At the r2SCAN level, Zr6FeIn5 [Immm] shows a DOS within ~0.4 eV of EF of 0.769 states/eV per atom, a spin polarization near the Fermi level of -1.69 % and a largest on-site spin moment of 2.820 μ_B.
According to r2SCAN, VTi5ZrN7 [R3m] has a DOS within ~0.4 eV of EF of 0.459 states/eV per atom.
At the N12 level, Cs4CrGeBr12 [R-3m, no. 166] (uniaxially strained by +3% along [0001], zero transverse strain) shows a DOS within ~0.4 eV of EF of 0.877 states/eV per atom, a spin polarization near the Fermi level of 26.11 % and a largest on-site spin moment of 2.261 μ_B.
At the BEEF-vdW level, VAg2 [Cmcm, no. 63] shows a DOS within ~0.4 eV of EF of 0.836 states/eV per atom and a largest on-site spin moment of 2.270 μ_B.
According to WC, TiRu6Si5 [Cmmm, no. 65] has a DOS within ~0.4 eV of EF of 0.204 states/eV per atom.
At the PBEsol level, TiW [P4_2/mmc, no. 131] shows a DOS within ~0.4 eV of EF of 1.310 states/eV per atom and an energy per atom referenced to the Fd-3m atomic arrangement of 4.955 meV atom⁻¹.
At the N12 level, Sc6AlN7 [I4/mmm, no. 139] (at 4.5 gigapascals) shows a DOS within ~0.4 eV of EF of 0.036 states/eV per atom.
According to PBEsol, VHfTaO6 [P4_2nm, no. 102] has a DOS within ~0.4 eV of EF of 0.374 states/eV per atom, a spin polarization near the Fermi level of 99.81 % and a largest on-site spin moment of 1.734 μ_B.
At the PBEsol level, Ta4CoCu3Al4 [Amm2, no. 38] (at 10 gigapascals) shows a DOS within ~0.4 eV of EF of 0.708 states/eV per atom.
According to r2SCAN, Lu6TaO12 [R-3, no. 148] has a DOS within ~0.4 eV of EF of 0.476 states/eV per atom.
According to r2SCAN+D4, As10Te3 [R-3m] (at 6 GPa) (remark: doubtful) has a DOS within ~0.4 eV of EF of 0.223 states/eV per atom.
According to LDA, CaCdCu4O6 [Pmm2, no. 25] has a DOS within ~0.4 eV of EF of 0.293 states/eV per atom.
At the HSE06 level, Co6PtGe4 [P3m1, no. 156] (remark: doubtful: this method may have relaxed the cell to another structure than the given one) shows a DOS within ~0.4 eV of EF of 0.259 states/eV per atom, a spin polarization near the Fermi level of -8.63 % and a largest on-site spin moment of 1.983 μ_B.
At the HSE06 level, CuNiAl12 [R-3] (-1.5% uniaxial strain along [11-20]) shows a DOS within ~0.4 eV of EF of 0.311 states/eV per atom.
At the WC level, TaAg2Al2Ge [I4/mmm, no. 139] shows a DOS within ~0.4 eV of EF of 0.376 states/eV per atom.
At the PBEsol level, Ti8ZnC4 [I4/m] (remark: doubtful: the average over energy may be far from the value at the Fermi level itself, and can even change the other way) shows a DOS within ~0.4 eV of EF of 0.696 states/eV per atom.
According to r2SCAN, Ti4GeN2 [Cmcm] has a DOS within ~0.4 eV of EF of 0.479 states/eV per atom.
According to PBEsol, ScRhCoSi2 [C2, no. 5] (uniaxial [100] strain of -0.5%) has a DOS within ~0.4 eV of EF of 0.509 states/eV per atom, a strain energy Es of 0.291 meV atom⁻¹ and an axial stress under uniaxial loading (tensile positive) of -1.384 GPa.
At the PBEsol level, ordered BaCoSi0.25Ge0.75 [I4mm, no. 107] ((001) in-plane biaxial strain of +1%, no out-of-plane cell relaxation) shows a DOS within ~0.4 eV of EF of 0.815 states/eV per atom, a strain energy Es of 1.587 meV atom⁻¹ and a half-trace of the in-plane stress tensor (compression negative) of 1.026 GPa.
According to r2SCAN, MgFe2Pd9 [I4/mmm, no. 139] (I4/mmm-ordered, unlike-pair fraction 56%) has a DOS within ~0.4 eV of EF of 0.700 states/eV per atom, a spin polarization near the Fermi level of -27.62 %, a largest on-site spin moment of 3.570 μ_B and an energy per atom referenced to the P4/mmm atomic arrangement of 1.378 meV atom⁻¹.
According to PBEsol, Co6HfTiNbSi6 [Fmm2, no. 42] has a DOS within ~0.4 eV of EF of 0.579 states/eV per atom.
At the HSE03 level, TaNb2Mo2W6 [Cm, no. 8] (-1% (100) biaxial strain) shows a DOS within ~0.4 eV of EF of 0.379 states/eV per atom.
According to rev-vdW-DF2, ordered WReS2.5Te1.5 [P3m1, no. 156] has a DOS within ~0.4 eV of EF of 0.354 states/eV per atom.
At the PBEsol level, cementite-type Cr3C shows a DOS within ~0.4 eV of EF of 0.840 states/eV per atom, a VRH shear modulus G of 159.0 GPa, an E_VRH of 408.5 GPa, a Poisson's ratio νH in the Hill approximation of 0.284, a polycrystalline longitudinal sound velocity of 8.448 km/s and a polycrystalline shear wave velocity of 4.637 km/s.